Computed values

CuCl (110), ligand transfer Cl* + HBr → Br* + HCl, which hands Br to a top Cu atom (originally bonded to 3 Cl), 1.60 nm² cell; ωB97M-V//r2SCAN+rVV10 (remark: r2SCAN+rVV10 missed its lab check on barriers; a lower path may exist; the whole slab distorted, so it may not be the real surface); energy barrier from the adsorbed state 0.51 eV; energy of the transition state relative to the isolated reactants 0.22 eV; ETS − E_products(ads) 0.78 eV; overall barrier including desorption (largest rise from any state to a later one) 0.51 eV
slab model of the antipolar orthorhombic Pbca HfO₂ (100) surface (free-standing, 6 cation layers), indexed on a 10.0 × 5.2 × 5.0 Å cell, with 1 H2O taken up on each face per 26 Å² cell; PBEsol on r2SCAN+rVV10 geometries (remark: the same calculation in r2SCAN+rVV10 missed its lab check; the bare film is only metastable); ΔE_ads per H₂O vs. the bare slab (exothermic if negative) -1.914 eV